First-principles data

According to r2SCAN molecular dynamics, the Mo primary knock-on atom (PKA) in MoS₂ (2H polytype, bonded to 6 S, 150-atom cell at 0 K, at r2SCAN+rVV10's lattice, kicked about 3° off the line of one of its bonds, towards that neighbour, 3° from pointing at a bonded neighbour, 130° from the c axis, on a line that passes 0.1 Å from the S atom 2.4 Å ahead, one trajectory after a recoil of 17.2 eV) (remark: an atom ends near the limit at which its site counts as vacant) has a number of vacant Mo sites left of 1 and a number of vacant S sites left of 0.00.